O interstitial in amorphous Ga₂O₃ (site optimized at q = 0 to a peroxide unit, with Ga neighbors 1.95 and 1.97 Å from one O and 1.91 and 2.03 Å from the other) was studied in hybrid DFT (HSE06) (remark: a learned potential made the glass; not checked against measurements, and a related check on crystals missed; one site in one model), where its (2−/0) level relative to the valence band maximum equals 1.98 eV.
Bis(ethylcyclopentadienyl)ruthenium adsorbed on a full inhibitor layer of aniline (bound by aniline + OH* → C6H6N* + H2O; 2.3 per nm²) on hydroxylated monoclinic ZrO2(-111), with 4.5 bridging OH per nm² (1.33 nm² cell, gas at 10 Pa) was studied in transition-state theory on rev-vdW-DF2//r2SCAN+rVV10 (remark: not checked against measurements; with estimated vibrations), where its base-10 logarithm of the equilibrium fractional coverage of the intact adsorbate at 250 °C, without reactions equals -6.9.
Mo migration by the vacancy mechanism in Zr (space group P63/mmc) (on Zr's site, paired with a vacancy of Zr) was studied in PBEsol on r2SCAN geometries (remark: the same calculation in r2SCAN missed its lab check on differences between solutes; a lower path may be missing), where its diffusion activation energy at the equilibrium vacancy concentration equals 2.60 eV and its activation energy of diffusion at a fixed vacancy concentration equals 0.43 eV.
InP (F-43m) with Si on 1.56% of the In sites (3.1×10²⁰ cm⁻³) (periodic array of neutral dopants, at the undoped r2SCAN+rVV10 lattice, no spin-orbit coupling) was studied in LAK on r2SCAN geometries (remark: the same calculation in HSE06 missed its lab check; the sampled k-points may miss some valleys), where its optical (conductivity) effective mass of electrons equals 0.302 m₀ and its bare plasma frequency ω_p equals 1.18 eV.
Within CCSD(T)//ωB97X-D3(BJ), the vapor-phase elimination of atomic Br from SBr₂ to give SBr (remark: not checked against measurements) is found to have a bond dissociation energy (BDE) at 0 K of 2.01 eV.
The etch step (*Ge)(*GeH)(*Si)SiF + HF(g) → (*Ge)(*GeH)SiF2 + *SiH (HF breaking the Si-Si back bond) on H-covered Si₀.₅Ge₀.₅(100) surface (2×1, 1 H on each dimer atom) (reacting Si initially bonded to F (1.61 Å), Si (2.36 Å), Ge (2.40 Å) and Ge (2.46 Å), breaking the 2.36 Å bond, cell area 1.22 nm²) was studied in r2SCAN+rVV10 (remark: this method missed its lab check on barriers; one random arrangement of the alloy), where its energy barrier from the adsorbed reactants to the transition state equals 1.55 eV, its transition-state energy minus the sum of the isolated reactant energies equals 1.16 eV and its reverse activation barrier equals 2.14 eV.
Within LAK on r2SCAN geometries, an H on metal at an O vacancy holding two H (charge 0) in amorphous In-Ga-Zn oxide (In:Ga:Zn = 2:1:3) (remark: such values missed their lab check, which had only other elements; a learned potential made the glass) is found to have a ²H quadrupole coupling e²qQ/h (C_Q), average magnitude over 4 sites of 0.071 MHz, a minimum magnitude of the ²H quadrupolar coupling constant C_Q over 4 sites of 0.034 MHz, a maximum magnitude of the ²H quadrupolar coupling constant C_Q over 4 sites of 0.092 MHz and a 1σ dispersion in the magnitude of C_Q (e²qQ/h) for ²H over 4 sites of 0.026 MHz.
Within transition-state theory on r2SCAN+rVV10, the reaction O-H* + Hf(MeCp)2Me(OMe) → O-Hf(MeCp)2Me* + MeOH (Hf(MeCp)2Me(OMe) = methoxo(methyl)bis(methylcyclopentadienyl)hafnium) on a-TiO₂ (4.1 OH/nm²) (in-plane cell area 1.46 nm², pressure of the gas 10 Pa) (remark: this method missed its lab check on sticking probabilities; one patch of a glass that a learned potential made; with estimated vibrations) is found to have a log10(net TOF / s⁻¹) at 150 °C, without competing reactions of 4.1, a log10(net TOF / s⁻¹) at 250 °C, without competing reactions of 4.1, a log10(net TOF / s⁻¹) at 350 °C, without competing reactions of 4.0 and a log10(net TOF / s⁻¹) at 450 °C, without competing reactions of 3.6.
Within HSE06-D3//r2SCAN+rVV10, SiH₄ on Si(100)-(2×1) with each dimer atom capped by a single Cl (molecular adsorption, coverage 0.85 nm⁻²) (remark: not checked against measurements) is found to have an adsorption energy, negative when adsorption is favourable of -0.18 eV.
Within scalar-relativistic Hartree-Fock, a neutral Mg atom interacting with a neutral Cu atom in vacuum (lowest potential curve found, separated-atom asymptote set to zero) (remark: not checked against measurements) is found to have an interaction energy at a separation of 1.6 Å of 5.200 eV, an interaction energy at a separation of 1.8 Å of 2.592 eV, an interaction energy at a separation of 2 Å of 1.239 eV and an interaction energy at a separation of 2.2 Å of 0.548 eV.
Within r2SCAN ΔSCF on r2SCAN+rVV10 geometries, a C atom (bonded to 3 H and O) of intact adsorbed SiMe3(OMe) on dried amorphous SiO₂ surface with strained, exposed Si and a free OH density of 1.4 nm⁻² (adsorbed at an areal density of 0.69/nm²) (remark: not checked against measurements; one small patch, and a learned potential made the glass; the surface is metastable, as it has a lower form) is found to have a core-level C 1s binding-energy shift (relative to C bonded to 3 H and O in gaseous SiMe3(OMe)) of 1.06 eV, an initial-state part of the C 1s shift (relative to C bonded to 3 H and O in gaseous SiMe3(OMe)) of 1.88 eV and a final-state (screening) part of the C 1s shift (relative to C bonded to 3 H and O in gaseous SiMe3(OMe)) of -0.82 eV.
Within HSE06 (partly with r2SCAN force constants) + T-matrix and Boltzmann transport, Mn on Si's site in β-Si3N4 (space group P63/m) (charge -2, 5 unpaired electrons, no free-carrier scattering, 1e20 defects/cm³, averaged over directions) (remark: the same calculation in r2SCAN missed its lab check on dopants that give free carriers; the defect's scattering is probably a little low; leaves out scattering by the defect's spin or reorientation; may not be converged in the phonon mesh; this method makes the pure crystal's conductivity far too high) is found to have a κ_L (300 K, boundary MFP 20 nm) of 16.1 W/m-K, a κ_L (300 K, boundary MFP 100 nm) of 27.9 W/m-K and a κ_L (300 K, boundary MFP 1000 nm) of 44.9 W/m-K.